Calculated properties

orthorhombic CrAlSe3 [Pnma, No. 62] by r2SCAN shifted to the HSE06 gap => refractive index for 589 nm light polarised parallel to the a-axis 3.17, index of refraction along b at a wavelength of 589 nm 3.38, c-axis refractive index at 589 nm 3.10
orthorhombic PuNpSc2O8 [Cmmm, No. 65] by r2SCAN shifted to the HSE06 gap => refractive index for 589 nm light polarised parallel to the a-axis 2.32, index of refraction along b at a wavelength of 589 nm 2.09, c-axis refractive index at 589 nm 2.53